1. Lu4FeZn3 (space group P4/mmm, no. 123): DFT (PBEsol) lowest Γ-point phonon frequency excluding acoustic modes (imaginary reported as negative) 48.53 1/cm
2. La4RuAg3 (space group Pmm2): DFT (PBEsol) lowest Γ-point phonon frequency excluding acoustic modes (imaginary reported as negative) 27.88 1/cm
3. ZrAgGa (space group P63/mmc, no. 194): PET-OMat-S (machine-learned potential) lowest Γ-point phonon frequency excluding acoustic modes (imaginary reported as negative) -49.16 1/cm
4. cubic spinel Ge2SiN4, -2.25% biaxial strain in the (001) plane: DFT (PBEsol) lowest Γ-point phonon frequency excluding acoustic modes (imaginary reported as negative) 136.5 1/cm, mean clamped-ion dielectric constant 6.178, static refractive index n(0) averaged over directions 2.486
5. S (space group I4/mmm), at 2 GPa: rVV10 lowest Γ-point phonon frequency excluding acoustic modes (imaginary reported as negative) 188.7 1/cm
6. Na2ZnSiSe4 (space group I-42m): DFT (PBEsol) lowest Γ-point phonon frequency excluding acoustic modes (imaginary reported as negative) 53.75 1/cm, mean clamped-ion dielectric constant 5.238, strong optical absorption onset E_onset at 10 μm⁻¹ 2.906 eV, power reflection coefficient at 589 nm 21.46 %, refractive index at 589 nm 2.710, imaginary refractive index (589 nm) 0.198
7. Ta8Ru3In (space group P4/mmm, no. 123): MACE-MPA-0 (machine-learned potential) lowest Γ-point phonon frequency excluding acoustic modes (imaginary reported as negative) 36.92 1/cm
8. LaCoIr (space group Imma, no. 74), at 10 GPa: DFT (PBEsol) lowest Γ-point phonon frequency excluding acoustic modes (imaginary reported as negative) 71.74 1/cm
9. SbGa3P4 (space group P3m1, no. 156): PET-MAD-S 1.6 (machine-learned potential) lowest Γ-point phonon frequency excluding acoustic modes (imaginary reported as negative) 32.14 1/cm
10. ScIrCoGe (space group F-43m, no. 216): DFT (PBEsol) lowest Γ-point phonon frequency excluding acoustic modes (imaginary reported as negative) 155.8 1/cm
11. K2TiWN4 (space group I-4, no. 82): DFT (PBEsol) lowest Γ-point phonon frequency excluding acoustic modes (imaginary reported as negative) 76.51 1/cm, mean clamped-ion dielectric constant 6.532, static refractive index n(0) averaged over directions 2.556, optical anisotropy Δn (ne − no) 0.062
12. Pb3SSeTe (space group P3m1, no. 156): MACE-MPA-0 (machine-learned potential) lowest Γ-point phonon frequency excluding acoustic modes (imaginary reported as negative) 30.05 1/cm
13. ZrS2, ultrathin sheet: r2SCAN meta-GGA lowest Γ-point phonon frequency excluding acoustic modes (imaginary reported as negative) 158.7 1/cm
14. Ni5Al4Ge (space group P4/mmm, no. 123): r2SCAN meta-GGA lowest Γ-point phonon frequency excluding acoustic modes (imaginary reported as negative) 69.24 1/cm
15. Rb2KNF6 (space group Fm-3m, no. 225): DFT-LDA lowest Γ-point phonon frequency excluding acoustic modes (imaginary reported as negative) 44.26 1/cm, mean clamped-ion dielectric constant 2.869, static refractive index n(0) averaged over directions 1.694, optical anisotropy Δn (ne − no) 0.000
16. Zr4NbC5 (space group I4/m, no. 87): SevenNet-l3i5 (machine-learned potential) lowest Γ-point phonon frequency excluding acoustic modes (imaginary reported as negative) 123.6 1/cm
17. FeNi3S4 (space group P-43m, no. 215): DFT (PBEsol) lowest Γ-point phonon frequency excluding acoustic modes (imaginary reported as negative) 119.1 1/cm
18. Mg4LaGa3 (space group P4/mmm, no. 123): HISS lowest Γ-point phonon frequency excluding acoustic modes (imaginary reported as negative) 84.19 1/cm
19. ordered Sr5N2Se0.5S1.5 (space group P1, no. 1): DFT (PBEsol) lowest Γ-point phonon frequency excluding acoustic modes (imaginary reported as negative) 48.43 1/cm
20. Mn2AlPt (space group P4/mmm, no. 123): DFT (PBEsol) (remark: not the ground state) lowest Γ-point phonon frequency excluding acoustic modes (imaginary reported as negative) 166.8 1/cm
21. NbCo4Al3 (space group I4/mmm, no. 139): SevenNet-l3i5 (machine-learned potential) lowest Γ-point phonon frequency excluding acoustic modes (imaginary reported as negative) 137.7 1/cm
22. FeAuBi4 (space group P2/m): SevenNet-l3i5 (machine-learned potential) lowest Γ-point phonon frequency excluding acoustic modes (imaginary reported as negative) 34.53 1/cm
23. Ti3MoCu4 (space group R-3m, no. 166): MACE-MPA-0 (machine-learned potential) lowest Γ-point phonon frequency excluding acoustic modes (imaginary reported as negative) 70.48 1/cm
24. ordered GaAsSe1.5Te1.5 (space group P2/m, no. 10): rVV10 lowest Γ-point phonon frequency excluding acoustic modes (imaginary reported as negative) -76.52 1/cm